Calculated properties

We ran DFT-HSE06 on N replacing O (NO) in rutile GeO2 (remark: the host may rearrange around N_O(+4)) and found that its metastable (+3/+4) charge transition level above the VBM is 0.45 eV and its metastable (+3/+4) charge transition level below the CBM is 3.29 eV. When the Si-H pair (Si_Al–H_i) in θ-Al2O3 (C2/m) is calculated with DFT-HSE06, the metastable (+1/+2) charge transition level above the VBM is 4.94 eV, the metastable (+1/+2) charge transition level below the CBM is 1.63 eV, the metastable (0/+1) charge transition level above the VBM is 2.27 eV and the metastable (0/+1) charge transition level below the CBM is 4.30 eV.